| compound | symmetry | case | method | distance from the W atom to its nearest neighbour, Al (charge +3) [Å] | distance from the W atom to its nearest neighbour, Al (charge +2) [Å] | distance from the W atom to its nearest neighbour, Al (charge +1) [Å] | distance from the W atom to its nearest neighbour, Al (charge 0) [Å] |
|---|---|---|---|---|---|---|---|
| InAl3P4 | P-43m | interstitial tungsten (W_i), an ordered alloy | r²SCAN | 2.64 | 2.55 | 2.54 | 2.52 |